Calculated properties

Within r2SCAN meta-GGA, CdAl$_2$ThO$_6$ (space group R32) is found to have a net magnetization of 0.00 μ_B/atom.